Computed values

| Crystal | System | Theory | Remark | Result |
|---|---|---|---|---|
| gaseous MoO2Cl2(thf) | name: dichlorodioxo(tetrahydrofuran)molybdenum | G0W0@ωB97X-D3(BJ)//ωB97X-D3(BJ) | not checked against measurements | binding energy of the occupied level numbered 7 from the HOMO, degenerate sets counted once 12.6 eV; binding energy of the occupied level numbered 8 from the HOMO, degenerate sets counted once 12.7 eV; binding energy of the occupied level numbered 9 from the HOMO, degenerate sets counted once 13.2 eV; binding energy of the occupied level numbered 10 from the HOMO, degenerate sets counted once 13.8 eV; binding energy of the occupied level numbered 11 from the HOMO, degenerate sets counted once 14.1 eV; binding energy of the occupied level numbered 12 from the HOMO, degenerate sets counted once 14.4 eV |
| gaseous AsH2(NHMe) | name: (methylamino)arsine | G0W0@ωB97X-D3(BJ)//ωB97X-D3(BJ) | - | binding energy of the occupied level numbered 7 from the HOMO, degenerate sets counted once 16.1 eV; binding energy of the occupied level numbered 8 from the HOMO, degenerate sets counted once 20.0 eV |